DFT results

In3SbSe6 in P2_1/m by HSE06 → computed direct gap Eg^dir 1.33 eV, computed fundamental gap including spin–orbit effects 1.10 eV, computed SOC-corrected minimum direct gap 1.30 eV
PdAu8In2 in C2/m by r2SCAN → Bader partial charge averaged over Pd sites 0.06 e, Bader partial charge averaged over Au sites -0.22 e, Bader partial charge averaged over In sites 0.86 e
Ta3Mn8Ga in P3m1 by r2SCAN → atomic volume 13.7 A^3/atom
MgIr3Ga2 in P4/mmm by r2SCAN → average interband contribution to Im(ε) in the 800–2500 nm range 16
TiCo4Ga3 in I4/mmm by r2SCAN → zz component of the Ti electric-field-gradient tensor in its principal axis system 0.00 ×10²¹ V/m², zz component of the Co electric-field-gradient tensor in its principal axis system 2.01 ×10²¹ V/m², η of the EFG at Co 0.34, modulus of the cobalt nuclear quadrupole coupling e²Qq/h 20.4 MHz, highest ν_NQR(Co) 4.33 MHz
ZrCrAs2 in P-3m1 by r2SCAN with spin–orbit coupling → MCA constant 0.28 MJ/m³, magnetocrystalline energy 0.13 meV per magnetic atom
Sr2Ir3PdSb4 in P-4m2 by r2SCAN → electron occupation of the 5d subshell per iridium atom 8.3, Ir 5d-band center vs. EF (occupied states) -2.73 eV, electron occupation of the 4d subshell per palladium atom 9.4, Pd 4d-band center vs. EF (occupied states) -3.37 eV, electron occupation of the 5s subshell per antimony atom 1.6, Sb 5s-band center vs. EF (occupied states) -10.21 eV
C7H8O5 in C2/c by HSE06 → computed direct gap Eg^dir 5.38 eV, computed fundamental gap including spin–orbit effects 5.38 eV
ZrCo4Zn in F-43m by r2SCAN → imaginary part of the interband dielectric function at 3 eV 16, imaginary part of the interband dielectric function at 5 eV 9.6
KLuPo2 in R-3m by r2SCAN+rVV10 → atomic volume 36.1 A^3/atom
IrSbSe in Pca2_1 by r2SCAN shifted to the HSE06 gap → computed excess of the optical onset over the energy gap 0.48 eV, optical absorption edge at 10 μm⁻¹ (direct transitions only) 2.34 eV, α at 589 nm (direct transitions only) 3.0 per μm, ideal PCE at 0.5 μm absorber thickness (direct transitions only) 16.0 %
La5Sc4Ga4 in I4/m by r2SCAN → modulus of the gallium nuclear quadrupole coupling e²Qq/h 14.8 MHz, highest ν_NQR(Ga) 7.42 MHz